Simulation summary

- tetragonal KLiU2S5 (space group I4/mcm, no. 140): r2SCAN shifted to the HSE06 gap index of refraction at 589 nm for light polarized perpendicular to the c-axis 2.92, nc(589 nm) 2.49
- tetragonal CaMg8Cu4 (space group I4/mmm, no. 139): DFT (r2SCAN) imaginary part of the dielectric constant due to interband transitions at 3 eV 6.7, imaginary part of the dielectric constant due to interband transitions at 5 eV 2.4